LiCaSb [Pnma] was studied in r2SCAN, where its energy cost of separating out antimony as the elemental solid equals 3.30 eV per Sb atom.